Computed values

PBE+D4 run on BiSb3S2Te4 [Cm], Bi_Te[0] (site 3 of 4), 30-atom cell, chemical potentials of the pure elements (remark: doubtful: it includes the strain energy of another functional's geometry) finished: formation energy = 1.10 eV
MS2 run on AlB2-type VB2, (11-20) facet, 6.0 Å thick film (remark: doubtful: it includes the strain energy of another functional's geometry) finished: surface energy = 3.37 J/m2
rev-vdW-DF2 run on PdPtTe2 [P21/m] finished: volume = 23.9 Å³/atom
MACE-MPA-0 (machine-learned potential) run on Mn2AlSb [P21] finished: volume = 15.2 Å³/atom
DFT (PBEsol) run on CdHgSSe [R3m], (0001) biaxial strain ε∥ = -3%, ordered-cell indexing finished: lattice constant a = 4.110 Å, lattice constant c = 21.30 Å
DFT-LDA run on 2H-SnS2, Sb_Sn, site fraction 1/9 (remark: doubtful) finished: net spin moment of the cell = 0.151 μB, largest spin moment on one atom = 0.018 μB
HSE06@PBE run on AuHO2 [Pmn21], two-dimensional crystal, 1-layer (remark: doubtful) finished: ionization potential = 7.67 eV
DFT (PBEsol) run on Nb3V [Pmma] finished: lattice constant a = 3.202 Å, lattice constant b = 4.528 Å, lattice constant c = 9.058 Å, density = 8.335 g/cm³, mean distance to the nearest neighbour = 2.698 Å, shortest distance between two atoms = 2.550 Å
optB88-vdW run on Ga2SeS [R3m], two-dimensional crystal, 1-layer (remark: doubtful) finished: ionization potential = 6.45 eV
DFT-LDA run on ZnO, (10-10) facet, 5.7 Å thick film finished: surface energy = 1.09 J/m2
DFT-LDA run on YAlSc4N6 [Cm] finished: volume = 11.0 Å³/atom
DFT (PBEsol) run on B2 CoFe [Pm-3m], (110) facet, 5.9 Å thick film finished: work function = 5.00 eV